According to r2SCAN, a neutral vacancy on the Th sublattice (VTh) in thorium ruthenium germanide ThRu2Ge2 (space group I4/mmm) (25 atoms/cell) has an average nearest-neighbor outward relaxation at the defect site of 0.007 Å and a max. displacement of host atoms of 0.066 Å.
According to r2SCAN, a neutral Te-on-S antisite in Sn3STe2 (space group P-3m1) (24-atom cell) has an average nearest-neighbor outward relaxation at the defect site of 0.139 Å and a max. displacement of host atoms of 0.139 Å.